DFT results

GGA-PBEsol run on Zr3NiCu2Al3 (P31m, trigonal) finished: density of states N(E) averaged over approximately E_F ± 0.4 eV = 0.583 states/eV per atom